the RPA on the spins' coupling (on r2SCAN+U's orbitals) run on βII-Li2FeSiO4 (remark: too small to rank the orders) finished: RPA ferromagnetic stabilization energy = -4 meV per magnetic atom
the RPA on the spins' coupling (on r2SCAN+U's orbitals) run on orthorhombic HfV2O6 in Pbcn, no. 60 (remark: too small to rank the orders) finished: RPA ferromagnetic stabilization energy = 0.0 meV per magnetic atom
the RPA on the spins' coupling (on r2SCAN+U's orbitals) run on orthorhombic MnF2 in Pbcn, no. 60 finished: RPA ferromagnetic stabilization energy = -17 meV per magnetic atom, RPA superexchange coupling across one anion = -2.1 meV
the RPA on the spins' coupling (on r2SCAN+U's orbitals) run on trigonal Ca2VO3 in P-3m1, no. 164 finished: RPA ferromagnetic stabilization energy = -85 meV per magnetic atom
the RPA on the spins' coupling (on r2SCAN+U's orbitals) run on tetragonal MgMnTe2 in P-4m2, no. 115 finished: RPA ferromagnetic stabilization energy = -25 meV per magnetic atom, RPA superexchange coupling across one anion = -6.1 meV
the RPA on the spins' coupling (on r2SCAN+U's orbitals) run on thortveitite-type Mn2P2O7 in C2/m (remark: too small to rank the orders) finished: RPA ferromagnetic stabilization energy = -2 meV per magnetic atom
the RPA on the spins' coupling (on r2SCAN+U's orbitals) run on monoclinic CdFe(SO4)2 in C2/m, no. 12 (remark: too small to rank the orders) finished: RPA ferromagnetic stabilization energy = 0.0 meV per magnetic atom
the RPA on the spins' coupling (on r2SCAN+U's orbitals) run on rhombohedral CrMoF6 in R-3, no. 148 finished: RPA ferromagnetic stabilization energy = -15 meV per magnetic atom, RPA superexchange coupling across one anion = -2.5 meV
the RPA on the spins' coupling (on r2SCAN+U's orbitals) run on triclinic Fe7Ti5O18 in P1, no. 1 finished: RPA ferromagnetic stabilization energy = -44 meV per magnetic atom
the RPA on the spins' coupling (on r2SCAN+U's orbitals) run on cubic TiV2O4 in Fd-3m, no. 227 finished: RPA ferromagnetic stabilization energy = -196 meV per magnetic atom
the RPA on the spins' coupling (on r2SCAN+U's orbitals) run on monoclinic Cr2O(PO4) in C2/c, no. 15 finished: RPA ferromagnetic stabilization energy = -93 meV per magnetic atom
the RPA on the spins' coupling (on r2SCAN+U's orbitals) run on rhombohedral RbCrF6 in R-3, no. 148 (remark: too small to rank the orders) finished: RPA ferromagnetic stabilization energy = 0.0 meV per magnetic atom
the RPA on the spins' coupling (on r2SCAN+U's orbitals) run on triclinic AgGeF6 in P-1, no. 2 (remark: too small to rank the orders) finished: RPA ferromagnetic stabilization energy = 0.0 meV per magnetic atom
the RPA on the spins' coupling (on r2SCAN+U's orbitals) run on monoclinic MgCoAs2O7 in P21/c, no. 14 (remark: too small to rank the orders) finished: RPA ferromagnetic stabilization energy = -1 meV per magnetic atom
the RPA on the spins' coupling (on r2SCAN+U's orbitals) run on tetragonal La2Co2O3Se2 in I4/mmm, no. 139 finished: RPA ferromagnetic stabilization energy = -22 meV per magnetic atom
the RPA on the spins' coupling (on r2SCAN+U's orbitals) run on rhombohedral LiGa2V3O8 in R-3m, no. 166 finished: RPA ferromagnetic stabilization energy = -73 meV per magnetic atom
the RPA on the spins' coupling (on r2SCAN+U's orbitals) run on FeGeO3 clinopyroxene in C2/c (remark: too small to rank the orders) finished: RPA ferromagnetic stabilization energy = -2 meV per magnetic atom
the RPA on the spins' coupling (on r2SCAN+U's orbitals) run on orthorhombic SmCrO3 finished: RPA ferromagnetic stabilization energy = -41 meV per magnetic atom, RPA superexchange coupling across one anion = -6.8 meV
the RPA on the spins' coupling (on r2SCAN+U's orbitals) run on triclinic Cr7(PO4)6 in P-1, no. 2 finished: RPA ferromagnetic stabilization energy = -17 meV per magnetic atom
the RPA on the spins' coupling (on r2SCAN+U's orbitals) run on monoclinic AgCu2F6 in C2/m, no. 12 finished: RPA ferromagnetic stabilization energy = -13 meV per magnetic atom
the RPA on the spins' coupling (on r2SCAN+U's orbitals) run on monoclinic Fe2O2(TeO3) in P21/c, no. 14 finished: RPA ferromagnetic stabilization energy = -128 meV per magnetic atom
the RPA on the spins' coupling (on r2SCAN+U's orbitals) run on Ca2MnF6 in P-3m1 (remark: too small to rank the orders) finished: RPA ferromagnetic stabilization energy = -4 meV per magnetic atom
the RPA on the spins' coupling (on r2SCAN+U's orbitals) run on Tb2NiMnO6 in P21/c finished: RPA ferromagnetic stabilization energy = 7 meV per magnetic atom, RPA superexchange coupling across one anion = 3.7 meV
the RPA on the spins' coupling (on r2SCAN+U's orbitals) run on CoHPO3·H2O in Pca21 (remark: too small to rank the orders) finished: RPA ferromagnetic stabilization energy = 0.0 meV per magnetic atom